Computed values

ordered In₀.₅Ga₀.₅As₀.₂₅Sb₀.₇₅ (space group P1), neutral antimony-site vacancy (site 3 of 3), simulation box of 32 atoms / DFT (PBEsol) / computed energy gap between occupied and unoccupied states: 0.000 eV
CdZn2O3 (space group R3), P substituting for O (site 2 of 4), 1 in 12 / BLYP / computed energy gap between occupied and unoccupied states: 0.000 eV
CdZn₅S₃Te₃ (space group P3m1), neutral tellurium-site vacancy (next to 4 Zn), simulation box of 36 atoms / vdW-DF-cx / computed energy gap between occupied and unoccupied states: 0.000 eV
rhombohedral graphite (C) (space group R3̄m), -0.75% biaxial strain in the (0001) plane / DFT-LDA / computed energy gap between occupied and unoccupied states: 0.000 eV
GeSb₂S₄ (space group R3m), neutral sulfur-site vacancy (site 4 of 4), simulation box of 28 atoms / DFT-LDA / computed energy gap between occupied and unoccupied states: 0.054 eV
W3MoSe4Te4 (space group P3m1), neutral W-on-Te antisite (site 2 of 4), 36-atom cell / optB88-vdW / computed energy gap between occupied and unoccupied states: 0.000 eV
ordered HgSe₀.₂₅Te₀.₇₅ (space group R3m) / DFT-LDA / computed energy gap between occupied and unoccupied states: 0.000 eV
ordered AgIn₀.₅Ga₀.₅Te₂ (space group I4̄), germanium incorporated on the gallium sublattice, 1-in-4 replacement / DFT-LDA / computed energy gap between occupied and unoccupied states: 0.000 eV
BaMn₂Sb₂ (space group I4/mmm), potassium incorporated on the barium sublattice, 1-in-5 replacement / TPSS / computed energy gap between occupied and unoccupied states: 0.000 eV
rock-salt ScN, neutral fluorine interstitial defect, simulation box of 32 atoms / optB88-vdW / computed energy gap between occupied and unoccupied states: 0.000 eV
GeSb₂Te₄ (space group R3m), indium incorporated on the germanium sublattice, 1-in-4 replacement / rev-vdW-DF2 / computed energy gap between occupied and unoccupied states: 0.000 eV
In3GaAs3Bi (space group Amm2) / DFT (PBEsol) / computed energy gap between occupied and unoccupied states: 0.000 eV
ordered GaP₀.₂As₀.₈ (space group Cm), neutral phosphorus antisite on the gallium site (site 5 of 5), simulation box of 30 atoms / DFT (PBE) / computed energy gap between occupied and unoccupied states: 0.000 eV
molybdenite (MoS₂) (space group P6₃/mmc), neutral molybdenum antisite on the sulfur site, simulation box of 24 atoms / rev-vdW-DF2 / computed energy gap between occupied and unoccupied states: 0.000 eV
TaNbP2 (space group Pc), neutral Ta vacancy, 32-atom cell / r2SCAN+D3(BJ)-ATM / computed energy gap between occupied and unoccupied states: 0.000 eV
ZnSnSb₂ (space group I4̄2d), germanium incorporated on the antimony sublattice, 1-in-16 replacement / r2SCAN meta-GGA / computed energy gap between occupied and unoccupied states: 0.000 eV
laitakarite (Bi₄Se₃) (space group R3̄m), neutral selenium-site vacancy (3-fold site), biaxially strained by +0.8% in the (0001) plane, cell of 28 atoms / PBE+D4 / computed energy gap between occupied and unoccupied states: 0.087 eV
ordered In₀.₅Ga₀.₅Se₀.₅Te₀.₅ (space group R3m), bromine incorporated on the selenium sublattice, 25% Br doping / optB88-vdW / computed energy gap between occupied and unoccupied states: 0.000 eV
Mg₃Cd₃SeTe₅ (space group P3m1), antimony incorporated on the magnesium sublattice (site 2 of 3), 1-in-9 replacement / HSEsol / computed energy gap between occupied and unoccupied states: 0.000 eV / net spin magnetic moment per cell: 0.994 μB / maximum atom-resolved spin moment: 0.216 μB
zinc-blende InSb (space group F-43m), neutral H interstitial, 32-atom cell / PBE+D3 / computed energy gap between occupied and unoccupied states: 0.000 eV
Ag₂O (space group Cmme), nitrogen incorporated on the oxygen sublattice, 25% N doping, +1.6% biaxial strain in the (110) plane / DFT (PBEsol) / computed energy gap between occupied and unoccupied states: 0.000 eV
Al8P4Sb3As (space group R3m), neutral Sb vacancy, 32-atom cell / PBEsol+D3(BJ) / computed energy gap between occupied and unoccupied states: 0.000 eV
Ga4As3Sb (space group R3m), Te substituting for As (site 2 of 3), 1 in 12 / DFT (PBEsol) / computed energy gap between occupied and unoccupied states: 0.000 eV
ordered W₀.₅Mo₀.₅STe (space group P6̄m2), bismuth incorporated on the tellurium sublattice, 1-in-8 replacement / r2SCAN+rVV10 / computed energy gap between occupied and unoccupied states: 0.000 eV